DFT results

DFT (PBEsol) predicts that MnGe2 (I4/mcm) has a volume of 14 Å³/atom.